Crystal; Symmetry; System; Method; Remark; Computed smallest direct gap [eV]
Pb2Zn2S3Te; P3m1, no. 156; -; DFT-PBE; -; 1.291
GaAlN2; P3m1; -; HSE06@PBE; -; 4.219
PtPdSe4; P2_1/c, no. 14; uniaxial [001] strain of -1%; WC; doubtful: the gap is so narrow that the bands may be crossed or inverted; 0.443
PbZrSe3; P4mm, no. 99; fixed PbZrS3 cell; HSE06@PBE; -; 1.200